## breakdown of CH3C(C)CH already adsorbed on Al/Ru-terminated RuAl(110) into CH3CCH* and adsorbed C
rev-vdW-DF2 results
transition-state C–C bond length for the bond being broken: 2.00 Å
modulus of the imaginary harmonic frequency of the transition structure on a rigid slab: 350 cm^-1
net atomic Bader charges summed over the adsorbate in the transition state: -1.61 e
ZPVE correction to the forward barrier height: -0.07 eV

## cubic InP (space group F-43m), Mo-on-In substitution, most favourable atomic arrangement for each defect charge
DD-r2SCAN results
relaxation volume for q = +1, EF at the VBM: -7.1 Å³
ΔV_rel (q = +1, EF = EC): 7.0 Å³
biaxial strain coefficient of the formation energy ((001) plane, tensile strain positive) in charge state +1, Fermi energy at the valence-band maximum: 29 meV/%
linear coefficient of E_f(ε) for uniaxial stress in the [110] direction, ε > 0 in tension, charge state +1, εF at the VBM: 14 meV/%

## Cu(acac)2 adsorbed on Al/Cu-terminated η2-CuAl(001) (axes b < c < a), acac: acetylacetonate
detailed balance with unit sticking on r2SCAN+rVV10//rev-vdW-DF2 results
remark: the same calculation in rev-vdW-DF2 missed its lab check on binding energies
common logarithm of the desorption rate coefficient k_des in s⁻¹ at 200 °C: -30.0
common logarithm of the desorption rate coefficient k_des in s⁻¹ at 300 °C: -21.6
common logarithm of the desorption rate coefficient k_des in s⁻¹ at 400 °C: -15.7

## amorphous In-Zn-O with In:Zn = 5:1, metal with a share of the trapped electrons at interstitial H (charge -1; with two electrons trapped on metals)
r2SCAN ΔSCF results
remark: not checked against measurements; a learned potential made the glass; most sites may ionize in a larger cell; some sites aren't minima in HSE06; most sites include a lasting rearrangement of the glass; most sites are probably less stable than at charge +1
1σ width of the In 3d core-level shift (CLS) distribution for the 44 sites where that species is In: 0.20 eV

## F-terminated bixbyite Y2O3(111) (3.1 F nm⁻²), reaction Y* + F* + HNMe2(g) → Y(NMe2)* + HF(g) at a top Y atom (originally bonded to 3 O and 3 F), 1.94 nm² supercell
rev-vdW-DF2//r2SCAN+rVV10 results
remark: not checked against measurements
energy of reaction for ligand uptake: 2.01 eV

## α-Al2O3(0001) after hydroxylation, with 5.1 OH/nm² in terminal and 5.1 OH/nm² in bridging positions, C atom (in C3H9Si; bonded to 3 H and Si; one of 3 alike) of reacted SiMe3Cl (split into C3H9Si (on O) and Cl (on Al)), coverage 0.73 × 10¹⁴ cm⁻²
PBEsol ΔSCF on r2SCAN+rVV10 geometries results
remark: not checked against measurements; other products may be lower
C 1s BE shift referenced to C attached to 3 H and one Si in chlorotrimethylsilane vapor: 0.22 eV

## a 4-atom Sb cluster on Ru(0001), with a full layer of H in fcc hollows, unreacted with the surface
PBEsol results
remark: the same calculation in r2SCAN+rVV10 missed its lab check
energy change on going from the flat-lying to the heaped or upright form: 1.88 eV

## β-Ga2O3, complex formed by a Ca-on-Ga substitution and an O monovacancy, with the O site 3-coordinated by Ga (⟨d⟩ = 1.91 Å) and the Ga site 6-coordinated by O (⟨d⟩ = 2.00 Å), net spin moment 1 μ_B at q = +2, 0 μ_B at q = +1, q = +2 metastable
HSE06 results
charge-state transition level (+2/+1) referenced to the VBM: 0.24 eV
charge-state transition level (+2/+1) under the CBM: 3.97 eV

## dimerized Ge(100)-(2×1) surface with one H per dimer atom, after 1.6 O/nm² are adsorbed, 1.28 nm² supercell
RPBE//r2SCAN+rVV10 results
remark: a rebuilt layer, which a real surface needn't reach; r2SCAN+rVV10 missed its lab check on level shifts
shift of the vacuum level from the unmodified surface, relative to the potential deep in the slab: 0.05 eV

## O vacancy with added N near the interface of monoclinic HfO2(001) on amorphous SiO2, at a depth of 0.6 Å in amorphous SiO2 from interface 1
TASK results
remark: one site in one model; includes a wider rearrangement of the stack; its depth differs with its charge; the same calculation in HSE06 missed its lab check
ε(+3/+2) − E_VBM (monoclinic HfO2): 0.91 eV

## surface reaction CH3N(CH2)CH2* → CH3NCH2* + CH2* on θ-phase CuAl2(101) (Al/Cu termination)
rev-vdW-DF2 results
stretched N-C bond length in the TS geometry (bond breaking): 2.17 Å
modulus of the imaginary harmonic frequency of the transition structure on a rigid slab: 390 cm^-1
net atomic Bader charges summed over the adsorbate in the transition state: -1.78 e
ZPVE correction to the forward barrier height: -0.13 eV

## c-Si, substitutional Cl, charge 0, spin 1/2, about C1 symmetry, nucleus: Si with 4 Si at 2.35 to 2.36 Å, 6.82 Å from the atom with the most spin
r2SCAN on HSE06 geometries results
remark: may be spin-contaminated; rough, as it's sensitive to the k-mesh; the isotropic part lacks core polarization
²⁹Si isotropic hf coupling (Axx + Ayy + Azz)/3: -41.9 MHz
²⁹Si dipolar hyperfine coupling T (A∥ = a_iso + 2T): -2.91 MHz

## amorphous Ga-Zn-O with Ga:Zn = 2:1, H atom (neighbours Zn at 1.71 Å (which has 3 O), Ga at 1.84 Å (3 O); nearest O at 2.47 and 2.51 Å) at an O vacancy with one H 3.0 Å away (charge 0; as H on metal; the missing O was bonded to 2 Ga and 2 Zn; the metals nearest to the vacant site are Ga at 1.9 Å, Zn at 2.1 Å, Ga at 2.1 Å, Zn at 3.2 Å and Ga at 3.2 Å)
LAK on r2SCAN geometries results
remark: not checked against measurements; a learned potential made the glass; this form is never the stable one in HSE06
isotropic hyperfine constant A_iso of ¹H: 84 MHz
smallest-magnitude principal value of the ¹H hyperfine tensor: 80.0 MHz
¹H A-tensor principal value (middle by absolute value): 81.0 MHz
principal hyperfine parameter Aii of ¹H (largest in magnitude): 92.0 MHz

## 4H-SiC (space group P63mc), Mg on Si's site next to O on C's site, 4H polytype, charge -1, spin 1/2, on the hexagonal site of C and the quasi-cubic site of Si, about Cs symmetry, nucleus: Si with 4 C at 1.88 to 1.90 Å, 2.72 Å from the atom with the most spin, mean of 2 alike
DD-PBE0 on HSE06 geometries results
remark: the isotropic part lacks core polarization
²⁹Si isotropic hf coupling (Axx + Ayy + Azz)/3: -32.5 MHz
²⁹Si dipolar hyperfine coupling T (A∥ = a_iso + 2T): -1.32 MHz

## amorphous In-Zn-O with In:Zn = 1:2, O atom (neighbours Zn at 1.89 Å (which has 4 O), Zn at 1.93 Å (3 O), Zn at 2.00 Å (4 O), Zn at 2.24 Å (4 O); 2.97 Å from the defect) at an O vacancy holding one H (charge +1; as H on metal; the missing O was bonded to 4 Zn; nearest metals Zn at 1.9 Å, Zn at 1.9 Å, Zn at 2.4 Å, Zn at 3.1 Å and Zn at 3.2 Å)
r2SCAN results
remark: not checked against measurements; a learned potential made the glass; without the cell's charged background, about 0.2 eV higher per unit of positive charge; with the core hole its sign may differ
O 1s binding energy shift in the initial-state approximation, relative to the O mean in the pristine film: 0.03 eV
initial-state oxygen 1s core-electron binding energy minus that of the same atom without the defect: 0.44 eV

## zinc-blende ZnSe (space group F-43m), Se on the Zn site, total magnetic moment 1 μB for q = +1 and 0 μB for q = 0
HISS results
ΔQ (+1/0): 4.11 amu^½ Å
largest atom displacement on changing charge state, +1/0: 0.34 Å

## a-HfO2 with 6.7 surface OH sites per nm², loss peak (mostly the O-H stretch of hydrogen-bonded OH bonded to Hf) in the infrared difference spectrum (after less before, reacting groups only, field normal to the surface, 20 cm-1 line width) of the step O-H* + HfCl4 → O-HfCl3* + HCl, 1.2 nm² surface cell
r2SCAN+rVV10 results
remark: such values missed their lab check in r2SCAN+rVV10; one small patch, and a learned potential made the glass; the product may have lower forms
ω_harm: 3646 cm^-1

## TiO2(001) (anatase, hydroxylated, terminal OH at 4.7 nm⁻²), surface Ti atom (bonded to 4 O, and to O of the adsorbate; 1.5 Å below the adsorbate-free surface's top heavy atom) beside the adsorbed product of the step OH* + MeOH → OMe* + H2O, coverage 0.78 × 10¹⁴ cm⁻²
r2SCAN+rVV10 results
remark: the real surface's full reconstruction is left out; the product may have lower forms
shortest Ti–O bond: 1.77 Å
longest Ti–O bond: 2.02 Å
bond length between surface Ti and adsorbate O: 1.83 Å

## glassy MgAl2O4, one Ar atom, solute at rest in its lowest-energy site in one amorphous cell, centred 2.61 Å from the nearest atom of the solute-free host, minimum solute–host separation r(Ar–O) = 2.78 Å
r2SCAN+rVV10 results
remark: a learned potential made the glass
largest harmonic wavenumber of the guest species with the host immobilized: 190 cm^-1
ω_harm of the guest (2nd highest mode, fixed host): 150 cm^-1
3rd highest harmonic frequency of the guest (host atoms fixed): 140 cm^-1

## C on Si's site near the interface of nitrided SiO2 on 4H-SiC(11-20), 3.7 Å into the 4H-SiC from interface 1, at a site bonded to 4 C, Fermi level at the VBM of 4H-SiC, against graphite and Si
HSE06 results
remark: one site in one model; not checked against measurements
ΔEf, charge state +1: 4.02 eV
ΔEf, charge state 0: 4.13 eV
ΔEf, charge state -1: 7.31 eV
ΔEf, charge state -2: 10.70 eV

## dissociation RuCl4* → RuCl3* + Cl* on the mixed Ru/Si-terminated RuSi(110) surface (CsCl structure) precovered with 7.2 CH3 per nm², supercell area of 0.97 nm²
harmonic transition-state theory on optB88-vdW//rev-vdW-DF2 results
remark: the same calculation in rev-vdW-DF2 missed its lab check on clean surfaces' barriers; the surface itself rearranges; the layer rearranges into a higher form than its reference, and a lower one may exist; the saddle has no imaginary mode on a rigid slab; may be too fast, as any rise to the separated fragments isn't counted
log10 k_fwd (s⁻¹) at 200 °C: 3.8
log10 k_fwd (s⁻¹) at 300 °C: 5.3
log10 k_fwd (s⁻¹) at 400 °C: 6.4

## Pbca HfO2 with 3.12% Sr cation-site substitution, 1.56% compensating O-site vacancies and 1.56% uncompensated O-site vacancies, zero pressure, one Hf31SrO62 SQS
PBEsol results
remark: not checked against measurements
shortest lattice parameter of the pseudocubic cell: 4.997 Å
intermediate pseudocubic lattice constant: 5.072 Å
long-axis lattice parameter of the pseudocubic cell: 5.230 Å

## outward sulfur transport at the (0001)-oriented titanium surface, 1.9 sulfur atoms per square nanometer, reaching the best surface site from the best buried site no deeper than 2.15 Å
rev-vdW-DF2 results
remark: not checked against measurements; magnetic, but relaxed without spin; a whole plane shifted sideways, so it may depend on the slab's size
overall ΔE‡ (no ZPE correction): 0.25 eV

## amorphous In-Zn-O with In:Zn = 1:3, O atom (bonded to 1 In and 3 Zn; 3.58 Å from the defect) at an O vacancy holding two H (charge 0; as two H on metals; the missing O was bonded to 3 In and 1 Zn; nearest metals In at 1.7 Å, Zn at 2.3 Å, In at 2.4 Å, In at 2.7 Å and In at 3.6 Å)
r2SCAN results
remark: such values missed their lab check; a learned potential made the glass
NQCC C_Q for ¹⁷O: 4.01 MHz
electric-field-gradient (EFG) asymmetry η: 0.57

## 6-cation-layer unsupported (101) slab of anatase TiO2 (space group I41/amd), dopants in the second cation layer: 2 Sm for Ti and 1 O vacancy in a bare 2×1 cell of 39 Å²
one-shot HSE06 on r2SCAN+rVV10 orbitals and geometries results
remark: not checked against measurements
solution energy (taking up bixbyite Sm2O3 and giving off rutile TiO2): 0.768 eV per Sm

## amorphous phosphosilicate with a 1:8 phosphorus-to-silicon atom ratio (represented by Si32P4O74), reaction Si-O + H2S → Si-SH + H-O of one molecule with one Si-O bond, molecule alongside, prior to cleavage of one 1.62 Å bond chosen for its low-lying saddle point, between the attacked Si (bonded to 4 O) and the leaving O (bonded to 2 Si, angle at O 132°)
r2SCAN+rVV10 results
remark: the glass is a bond-switching model
d(Si–O) between the attacked and leaving atoms: 1.63 Å
distance between the attacked Si and the S of the molecule: 3.85 Å
d(S_molecule–H_transferred): 1.34 Å
leaving O–transferred H separation: 2.34 Å

## interstitial H near the interface of amorphous ZrO2 on amorphous Al2O3, 1.4 Å into the amorphous Al2O3 from interface 2, bonded to 1 O at charge +1, bonded to 1 Zr at charge -1, Fermi level at the VBM of amorphous ZrO2, against H2 molecules
r2SCAN results
remark: one site in one model; not checked against measurements
ΔEf, charge state -1: 3.98 eV

## Ge–N bond breaking by OH⁻(aq) in the GeF3-NH2 cluster model of an oxidized Ge nitride surface, associative attack at 1 molar etchant, with 3 more water molecules included explicitly
LC-ωPBE-D3(BJ)/SMD//B3LYP-D4 results
remark: this method missed its lab check; in ωB97M-V/SMD it lies below a neighboring minimum, so is no barrier from that side
Gibbs free energy change ΔG on going from the separated reactants to the second TS (Ge–O bond formation) at 25 °C: -59.7 kJ/mol

## gaseous WClBr3, name: tribromochlorotungsten
binary-encounter-Bethe (BEB) theory on G0W0 levels//ωB97X-D3(BJ) results
remark: not checked against measurements
electron-impact TICS at 70 eV: 21.3 Å²
electron-impact TICS at 100 eV: 20.0 Å²
electron-impact TICS at 200 eV: 15.1 Å²
electron-impact TICS at 500 eV: 8.55 Å²
electron-impact TICS at 1000 eV: 5.10 Å²

## gas-phase dissociative ionization e⁻ + Co(CO)(NO)(py) → Co(CO)(py)⁺ + NO + 2 e⁻, py: pyridine
ωB97M-V//ωB97X-D3(BJ) results
remark: not checked against measurements; the double hybrid and the other functionals disagree; spin-contaminated
thermochemical threshold at 0 K: 6.97 eV

## N-modified Cu(110) (2.8 N nm⁻² added to the bare surface), recoil ejection of N from the surface, outward normal impulse on the nitrogen atom, bound to the surface via 4 copper neighbors and recessed 0.02 Å from the highest atom, recoil energy 5.247 eV, one trajectory in a 0.72 nm² cell at 0 K
r2SCAN molecular dynamics results
restoring force on the nitrogen atom at t = 110.26 fs: 0.14 eV/Å

## Si–C bond cleavage in the SiC or SiCO cluster model SiF3-C(SiH3)3 by F⁻ in aqueous solution, associative attack at 1 molar etchant, with 3 more water molecules included explicitly
PBE0-D3(BJ)/SMD//B3LYP-D4 results
remark: this method missed its lab check; no saddle was found, so a constrained structure stands in for it
Gibbs energy of the third transition state relative to the separated reactants (Si-C breaks, 25 °C): 81.6 kJ/mol